First-principles data

the symmetric (103)[010] tilt boundary of a β-Sn bicrystal was studied in DFT-r2SCAN (remark: r2SCAN puts another bulk phase lower; may depend on the cell's size), where its shortest Sn-Sn distance equals 2.99 Å.